a collision-limit estimate on ωB97M(2)//PBE0-D3(BJ) predicts that the gas-phase reaction W(iBu)F5 → WF5 + iBu (remark: not checked against measurements) has a log10 of an upper bound on the high-pressure rate constant in s⁻¹ (200 °C) of -1.1, a log10 of an upper bound on the high-pressure rate constant in s⁻¹ (300 °C) of 2.7 and a log10 of an upper bound on the high-pressure rate constant in s⁻¹ (400 °C) of 5.4.
a collision-limit estimate on ωB97M(2)//PBE0-D3(BJ) predicts that the gas-phase reaction TiF4(NH2Me) → TiF4 + MeNH2 (remark: not checked against measurements) has a log10 of an upper bound on the high-pressure rate constant in s⁻¹ (200 °C) of 7.9, a log10 of an upper bound on the high-pressure rate constant in s⁻¹ (300 °C) of 9.6 and a log10 of an upper bound on the high-pressure rate constant in s⁻¹ (400 °C) of 10.8.
a collision-limit estimate on r2SCAN-D4//PBE0-D3(BJ) gives the gas-phase reaction ZrCp2Et2 → ZrCp2Et + Et (remark: not checked against measurements) a log10 of an upper bound on the high-pressure rate constant in s⁻¹ (200 °C) of -1.5, a log10 of an upper bound on the high-pressure rate constant in s⁻¹ (300 °C) of 2.3 and a log10 of an upper bound on the high-pressure rate constant in s⁻¹ (400 °C) of 5.0.
a collision-limit estimate on r2SCAN-D4//PBE0-D3(BJ) gives the gas-phase reaction InH3(SMe2) → InH3 + Me2S (remark: not checked against measurements) a log10 of an upper bound on the high-pressure rate constant in s⁻¹ (200 °C) of 8.8, a log10 of an upper bound on the high-pressure rate constant in s⁻¹ (300 °C) of 10.1 and a log10 of an upper bound on the high-pressure rate constant in s⁻¹ (400 °C) of 11.0.
a collision-limit estimate on r2SCAN-D4//PBE0-D3(BJ) gives the gas-phase reaction [BH2(NH2)]2 → 2 BH2(NH2) (remark: not checked against measurements) a log10 of an upper bound on the high-pressure rate constant in s⁻¹ (200 °C) of 11.7 and a log10 of an upper bound on the high-pressure rate constant in s⁻¹ (300 °C) of 13.0.
a collision-limit estimate on ωB97M-V//PBE0-D3(BJ) predicts that the gas-phase reaction [MgEt2]2 → 2 MgEt2 (remark: not checked against measurements) has a log10 of an upper bound on the high-pressure rate constant in s⁻¹ (200 °C) of 7.1, a log10 of an upper bound on the high-pressure rate constant in s⁻¹ (300 °C) of 9.3 and a log10 of an upper bound on the high-pressure rate constant in s⁻¹ (400 °C) of 10.7.
a collision-limit estimate on ωB97M(2)//PBE0-D3(BJ) predicts that the gas-phase reaction [Zr(NHMe)4]2 → 2 Zr(NHMe)4 (remark: not checked against measurements) has a log10 of an upper bound on the high-pressure rate constant in s⁻¹ (200 °C) of 3.6, a log10 of an upper bound on the high-pressure rate constant in s⁻¹ (300 °C) of 6.8 and a log10 of an upper bound on the high-pressure rate constant in s⁻¹ (400 °C) of 9.0.
a collision-limit estimate on r2SCAN-D4//PBE0-D3(BJ) gives the gas-phase reaction WCl5(OMe) → WCl5 + OMe (remark: not checked against measurements; spin-orbit coupling is treated only roughly) a log10 of an upper bound on the high-pressure rate constant in s⁻¹ (200 °C) of -12.0, a log10 of an upper bound on the high-pressure rate constant in s⁻¹ (300 °C) of -6.7 and a log10 of an upper bound on the high-pressure rate constant in s⁻¹ (400 °C) of -3.0.
a collision-limit estimate on r2SCAN-D4//PBE0-D3(BJ) gives the gas-phase reaction Co(acac)(C2H4)2 → Co(acac)(C2H4) + C2H4 (acac: acetylacetonato) (remark: not checked against measurements; a ground state's spin is unsure) a log10 of an upper bound on the high-pressure rate constant in s⁻¹ (200 °C) of 10.8, a log10 of an upper bound on the high-pressure rate constant in s⁻¹ (300 °C) of 12.1 and a log10 of an upper bound on the high-pressure rate constant in s⁻¹ (400 °C) of 13.0.
a collision-limit estimate on CCSD(T)//PBE0-D3(BJ) gives the gas-phase reaction GeCl(NMe2)3 → GeCl(NMe2)2 + NMe2 (remark: not checked against measurements) a log10 of an upper bound on the high-pressure rate constant in s⁻¹ (200 °C) of -14.1, a log10 of an upper bound on the high-pressure rate constant in s⁻¹ (300 °C) of -8.1 and a log10 of an upper bound on the high-pressure rate constant in s⁻¹ (400 °C) of -3.9.
a collision-limit estimate on ωB97M-V//PBE0-D3(BJ) gives the gas-phase reaction [AlHMe2]2 → 2 AlHMe2 (remark: not checked against measurements) a log10 of an upper bound on the high-pressure rate constant in s⁻¹ (200 °C) of 4.0, a log10 of an upper bound on the high-pressure rate constant in s⁻¹ (300 °C) of 6.7 and a log10 of an upper bound on the high-pressure rate constant in s⁻¹ (400 °C) of 8.5.
a collision-limit estimate on CCSD(T)//PBE0-D3(BJ) predicts that the gas-phase reaction PH2(SiMe3) → PH2 + SiMe3 (remark: not checked against measurements) has a log10 of an upper bound on the high-pressure rate constant in s⁻¹ (200 °C) of -16.3, a log10 of an upper bound on the high-pressure rate constant in s⁻¹ (300 °C) of -10.3 and a log10 of an upper bound on the high-pressure rate constant in s⁻¹ (400 °C) of -6.1.